DFT results

gaseous EtCHO, name: propanal
functional: binary-encounter-Bethe (BEB) theory on Hartree-Fock orbitals with an ωB97M-V threshold
total electron ionization (EI) cross-section maximum: 8.63 Å²

splitting of surface-bound Si2H6 into surface-bound SiH3SiH2 and one hydrogen adatom on the molybdenum/silicon-terminated (110) face of tetragonal MoSi2
functional: RPBE//rev-vdW-DF2
remark: it probably has a faster way to split
TS energy vs. gas-phase reactant: -0.33 eV

W(110) surface reaction step WOCl4(s) + AlH3(s) → AlH3Cl(s) + WOCl3(s), with (s) denoting an adsorbed surface species
functional: RPBE//rev-vdW-DF2
remark: this method puts whole depositions too far uphill
energy of reaction with all species adsorbed separately: -1.66 eV

gaseous MoCpH, name: (cyclopentadienyl)hydridomolybdenum
functional: B2GP-PLYP-D3(BJ)//ωB97X-D3(BJ)
remark: a ground state's spin is unsure
ΔEel(triplet → quintet): 0.21 eV

Lu3Pt4 (R-3, #148), r2SCAN structure
functional: GGA-PBEsol
ρλ along the a axis at constant λ: 26.0 ×10⁻¹⁶ Ω m²
product of bulk resistivity and electron mean free path for current along c, with constant mean free path: 22.0 ×10⁻¹⁶ Ω m²
constant-mean-free-path ρλ (harmonic mean over the three principal axes): 24.5 ×10⁻¹⁶ Ω m²

HfO2/SiO2 on Si(001), Si atom (bonded to 1 O at 1.64 Å and 3 Si at 2.38 to 2.47 Å; 1.3 Å from the defect's centre; 0.2 Å into the Si from the Si/SiO2 interface at the channel's lower face) at an O vacancy (charge 0; 0.9 Å into the amorphous SiO2 from the Si/SiO2 interface at the channel's lower face) in a stack
functional: PBEsol ΔSCF on HSE06 geometries
remark: atoms' shifts narrowly missed their lab check; one small model of the interface; the frozen core made Si's shifts 12% too large in test molecules
ΔBE (Si 2p, same atom, with defect minus without): -0.43 eV
initial-state part of the defect-induced Si 2p BE shift (same atom, with vs. without the defect): -0.10 eV
final-state (screening) contribution to the Si 2p binding energy shift relative to the same atom in the defect-free structure: -0.33 eV

PH3 on θ = 0.25 ML O (hcp hollows, 2×2) on Ru(0001), coverage 0.99 per nm², reacted: split into PH2 (on Ru) and H (on Ru), 1 P-H bond opened
functional: vdW-DF2
remark: not checked against measurements; other products may be lower
energy change on reactive adsorption of the gas-phase molecule (negative if exothermic): -0.89 eV

Σ77 (645)[11-2] symmetric tilt grain boundary in CsCl-type RhAl
functional: RPBE
remark: not checked against measurements
separation work: 2.51 J m⁻²

tetragonal germanium dioxide, O-site N adjacent to the H interstitial, charge +1, spin 1/2, about Cs symmetry, nucleus: Ge with 5 O at 1.87 to 1.89 Å and 1 N at 1.95 Å, 1.95 Å from the atom with the most spin
functional: HSE
remark: the isotropic part lacks core polarization
⁷³Ge isotropic HF parameter a: 13.7 MHz
⁷³Ge dipolar hyperfine constant T (A∥ = a_iso + 2T): 0.42 MHz

TaSiAs (P4/nmm, #129), r2SCAN structure
functional: LAK
areal ballistic conductance for transport normal to the (001) plane: 0.238 ×10¹⁵ S/m²
areal ballistic conductance for transport normal to the (100) plane: 0.255 ×10¹⁵ S/m²
areal ballistic conductance for transport normal to the (110) plane: 0.248 ×10¹⁵ S/m²
areal ballistic conductance for transport normal to the (101) plane: 0.260 ×10¹⁵ S/m²
areal ballistic conductance for transport normal to the (111) plane: 0.257 ×10¹⁵ S/m²

HfNiSi (Pnma, #62), r2SCAN structure, axes b < a < c
functional: r²SCAN
ρλ along the a axis at constant λ: 137 ×10⁻¹⁶ Ω m²
product of bulk resistivity and electron mean free path for current along b, with constant mean free path: 92.6 ×10⁻¹⁶ Ω m²
product of bulk resistivity and electron mean free path for current along c, with constant mean free path: 118 ×10⁻¹⁶ Ω m²
constant-mean-free-path ρλ (harmonic mean over the three principal axes): 113 ×10⁻¹⁶ Ω m²

substitutional Ta at a lattice site 4.5 Å below the stepped Rh(211) surface
functional: BEEF-vdW on rescaled rev-vdW-DF2 geometries
remark: the same calculation in rev-vdW-DF2 missed its lab check on pure metals
reaction energy ΔE for host + Ta(s) → Ta-substituted host + Rh(s): -1.88 eV

HI on the bare CoSi2(111) surface, terminated by a complete Si-Co-Si trilayer, coverage 0.91 per nm², intact
functional: rev-vdW-DF2
remark: at best metastable, as a reacted form is lower in r2SCAN+rVV10
min. d(I–Co), adsorbate I to surface Co: 2.63 Å

Mo(110) surface reaction step MoO2F2(s) + SiH3(s) → MoO2F(s) + SiH3F(s), with (s) denoting an adsorbed surface species
functional: r2SCAN+rVV10//rev-vdW-DF2
remark: the same calculation in rev-vdW-DF2 missed its lab check; only an estimate, as no saddle converged
ΔE‡ from the separately adsorbed reactants: 0.48 eV

H_i in amorphous InGaZnO4 with a low mass density of 5.24 g/cm³, charge -1, as a hydroxyl whose O is bonded to Zn at 2.08 Å, Zn at 2.10 Å, In at 2.33 Å, with the next O 1.76 Å from H
functional: r²SCAN
remark: a learned potential made the glass; this method's wavenumbers just missed their lab check
O-H stretching frequency in the harmonic approximation: 3214 cm^-1
O–H distance: 0.991 Å
QB(H): 0.61 e

germanium, Ba on a lattice site
functional: r2SCAN with HSE06 band edges
remark: a further charge may be stable; this method missed its lab check
highest stable charge q: 0.00 e

isolated neutral Fe–Cs diatomic system, lowest electronic state found, head-on collision, by centre-of-mass energy
functional: scalar-relativistic PBE0
remark: not checked against measurements
distance of closest approach r0 at E = 1000 eV: 0.624 Å
distance of closest approach r0 at E = 3000 eV: 0.4482 Å

interstitial O2 in an amorphous In–Ga–Zn oxide with atomic ratio In:Ga:Zn = 1:3:2, at a site beside a void where it rests at charge 0 as a triplet O2 molecule, with O bonded to no metal, and O bonded to no metal
functional: r²SCAN
remark: a learned potential made the glass; not checked against measurements, and a related check on crystals missed; one site in one model
transition level ε(0/2-) measured down from the CBM: 0.76 eV
transition level ε(0/-) measured down from the CBM: 0.85 eV
transition level ε(-/2-) measured down from the CBM: 0.67 eV

amorphous In-Ga-Zn oxide (In:Ga:Zn = 3:1:2), Zn atom (neighbours O at 1.98, 2.00, 2.09 and 2.33 Å; H at 1.67 Å; nearest metal Ga at 2.99 Å; 1.67 Å from the defect) at an O vacancy holding one H (charge -1; as H on metal; the missing O was bonded to 2 In, 1 Ga and 1 Zn; nearest metals Ga at 1.9 Å, Zn at 1.9 Å, In at 2.1 Å, In at 2.3 Å and In at 3.7 Å)
functional: LAK ΔSCF on r2SCAN geometries
remark: not checked against measurements; a learned potential made the glass; metals trap two of the electrons, and in HSE06 such forms are almost never as stable as charge +1; without the cell's charged background, about 0.2 eV higher per unit of positive charge
zinc 2p core-level binding energy minus its mean value in the film without defects: 0.25 eV

the reaction SiN* → N* + Si* on Si-terminated C54-TiSi2(111)
functional: harmonic transition-state theory on r2SCAN+rVV10//rev-vdW-DF2
remark: the same calculation in rev-vdW-DF2 missed its lab check on barriers; the surface itself rearranges
log10 kb (s⁻¹ per site, unit coverages) at 300 °C: 6.8

H-terminated Si(100)-(2×1) (one H per dimer atom), band of the skeletal bend at B bonded to two Cl and Si (mixed with the skeletal bend at Si bonded to B and three Si; motion of the slab's own bonds; one mode per cell) at the reacting site after the step Si-H* + BCl3 → Si-BCl2* + HCl, 1.2 nm² cell
functional: r2SCAN+rVV10
remark: the product may have lower forms; less sure, as it couples to atoms that were held
fraction of the band's vibrational character from the assigned motion: 47 %

4-atom iridium cluster supported on the bare (10-10) surface of wurtzite ZnO, lowest flat-lying form
functional: r2SCAN+rVV10
remark: the flat form isn't level
r_min(Ir-Ir) within the cluster: 2.32 Å
d_min(O_surf): 2.00 Å
net Bader charge of the cluster: 0.07 e
Σm_Hirshfeld over the cluster atoms (spin only): 4.0 Bohr magnetons
energy to detach the cluster from the support with its shape held frozen (positive if bound): 5.85 eV

the gas-phase ion-pair formation e⁻ + GeH(NH2)2 → GeH(NH2)⁺ + NH2⁻ + e⁻
functional: PBE0-D3(BJ)//ωB97X-D3(BJ)
remark: not checked against measurements
thermodynamic threshold (T = 0 K): 9.98 eV

beta-gallium oxide, Ga vacancy defect adjacent to an O vacancy defect, charge -1, on the Ga site with 4 O at 1.84 to 1.87 Å, the Ga site with 4 O at 1.84 to 1.87 Å, the O site with 3 Ga at 1.84 to 1.94 Å and the Ga site with 4 O at 1.84 to 1.87 Å, atom: Ga with 6 O at 1.93 to 2.03 Å, part of the defect
functional: HSE06 ΔSCF on r2SCAN geometries
remark: such values missed their lab check, which had only other elements
ΔEB(Ga 2p) relative to the perfect-crystal Ga site average: -0.62 eV